According to DFT-PBEsol, the band of the Ti-Cl stretch of Cl bonded to Mo and Ti (one mode per cell) at the reacting site after the step TiCl2* → TiCl* + Cl* (earlier: TiCl4 dissociates at its bond to Cl, then the fragment gives Cl to the face) on Mo(110) with no preadsorbed species (1.1 nm² cell) (remark: not checked against measurements; the product may have lower forms) has an infrared intensity (per cell, field normal to the surface) of 3.8 km/mol. According to r2SCAN+rVV10//rev-vdW-DF2, atomic H adsorbed on Al/Ni-terminated NiAl(110) precovered with 1.2 iPr-dad per nm² (1.64 nm² cell, iPr-dad: 1,4-diisopropyl-1,4-diazabutadiene) (remark: the same calculation in rev-vdW-DF2 missed its lab check on clean surfaces) has a formation energy (against H2(g)) of -0.44 eV. At the LAK on r2SCAN geometries level, an O atom (bonded to 3 In and 1 Zn at 1.97 to 2.39 Å) in non-crystalline In–Ga–Zn oxide with [In]:[Ga]:[Zn] = 3:2:1 (defect-free, quenched sample 8) (remark: such values missed their lab check; a learned potential made the glass; the sign means little, as η is near 1) shows a quadrupole coupling C_Q of ¹⁷O of -1.92 MHz. According to DFT (r2SCAN), the phosphorus-silicon pair (P_C–Si_C) in 4H-SiC (4H polytype, charge +1, Cs symmetry, local vibrational mode: the 2nd highest of 3, in a phonon gap) (remark: its lab check passed, but had no case like this) has a harmonic wavenumber of 678 cm-1 and a harmonic wavenumber (³⁰Si in place of ²⁸Si at the defect's Si) of 668 cm-1. According to rev-vdW-DF2//r2SCAN+rVV10, the etch step (*Ge)SiHCl2 + H(g) → *Ge• + SiH2Cl2(g) (H• breaking the last Si-Ge back bond, from the Si side) on Ge(111), with one H on each top Ge atom (1.25 nm² cell) (remark: not checked against measurements; its electronic state is in doubt) has a reaction energy (from the separated reactants to the separated products) of -1.54 eV, a reaction energy (from the separated reactants to the adsorbed products, before desorption) of -1.77 eV and a desorption energy of the gaseous product of 0.23 eV. At the RPBE//rev-vdW-DF2 level, the reaction Rh(acac)(cod)* → Rh(cyclo[CH2CH2CHCHCH2CHCHCH])(acac)* + H* on Rh(211) (acac: acetylacetonate, cod: 1,5-cyclooctadiene) (remark: this method puts whole depositions too far uphill; an adsorbate's ring lies on the surface, and has nearly left its metal) shows a reaction energy (each species adsorbed separately) of -0.84 eV. At the RPBE on r2SCAN geometries level, a niobium-on-titanium substitution (Nb_Ti) in tetragonal Ti2CN (I41/amd, no. 141) (an ordered alloy) (remark: not checked against measurements) shows a solution energy (against bulk Nb and bulk Ti) of 0.94 eV. At the hybrid DFT (HSE06) level, an O vacancy with added N near the interface of amorphous HfO2 on amorphous InGa3Zn2O8 (0.7 Å into the amorphous InGa3Zn2O8 from interface 1) (remark: one site in one model; a metastable level; the glass itself may hold the carrier; includes a wider rearrangement of the stack; this method missed its lab check) shows a transition level above valence band of amorphous InGa3Zn2O8 (+4/+3) of 2.02 eV.